Calculated properties

[r²SCAN] Ag2BO2F in No. 63: hole effective mass along the b axis = 2.8 m0, a-axis hole effective mass = 3.5 m0, hole eff. mass (c direction) = 5.3 m0
[r²SCAN] Nb4Co5Bi5 in I-4: stiffness coefficient c11 = 231 GPa, stiffness coefficient c12 = 89.6 GPa, stiffness coefficient c13 = 83.0 GPa, stiffness coefficient c33 = 247 GPa, stiffness coefficient c44 = 61.6 GPa, stiffness coefficient c66 = 64.3 GPa
[r²SCAN+U] Ca2FeIrO6 double perovskite: 3d orbital population per Fe atom (occupied states) = 5.7, Fe 3d-band center vs. VBM (occupied states) = -6.53 eV, 5d orbital population per Ir atom (occupied states) = 6.4, Ir 5d-band center vs. VBM (occupied states) = -4.58 eV, 2p orbital population per O atom (occupied states) = 5.1, O 2p-band center vs. VBM (occupied states) = -3.71 eV
[r²SCAN] K3BeF5 in No. 140: EFG Vzz (Be) = -0.03 ×10²¹ V/m², ηQ(Be) = 0.00, magnitude of the Be quadrupole coupling constant = 0.038 MHz, highest Be NQR frequency = 0.019 MHz
[r²SCAN] Zr3PtS in Cmcm: bulk modulus B0 = 141 GPa
[r²SCAN] Y2InSn in No. 11: absorption cross section per particle volume (C_abs/V) for a small sphere immersed in water, 400 to 700 nm = 15 μm²/μm³, absorption cross section per particle volume (C_abs/V) for a small sphere immersed in water, 700 to 1350 nm = 8.0 μm²/μm³
[r²SCAN with spin–orbit coupling] SrSn2Se3 in No. 164: spin-orbit-induced spin splitting in the valence band = 0.00 meV, spin-splitting coefficient αVB = 0.00 eV Å, energy separation of the spin-split conduction bands = 0.00 meV, conduction-band spin-splitting coefficient α = 0.00 eV Å
[r²SCAN] Mg4Ga3 in No. 176: unscreened intraband plasma energy = 5.96 eV, minimum unscreened plasma energy over polarizations = 5.82 eV, lowest plasmon frequency = 12.76 eV, −Re(ε)/Im(ε) at a wavelength of 633 nm = 1.8, total solar absorptance of an opaque surface = 14 %, visible transmittance T_vis at a film thickness of 10 nm = 13 %
[r²SCAN] Y2NiIn2Sn4 in No. 65: 4d orbital population per Y atom (occupied states) = 2.2, band center ε_4d − EF of occupied Y states = -2.02 eV, 3d orbital population per Ni atom (occupied states) = 8.9, band center ε_3d − EF of occupied Ni states = -1.83 eV, 5s orbital population per In atom (occupied states) = 1.2, band center ε_5s − EF of occupied In states = -5.49 eV
[r²SCAN+U] Rb2Ni3PdF12 in R-3m: average volume per atom = 15.1 Å³ per atom
[r²SCAN] BaSr4Ca2 in No. 12 (remark: metallic, and in good metals electrons carry most of the heat): Pugh's ductility index (B/G) = 2.30, longitudinal sound velocity = 2.75 km s⁻¹, S-wave velocity VS = 1.45 km s⁻¹, average acoustic velocity = 1.62 km s⁻¹, characteristic Debye temperature Θ = 128 K, theoretical minimum κL = 0.22 W/m-K
[r²SCAN] Y4GaS2 in Cmcm: average volume per atom = 24.1 Å³ per atom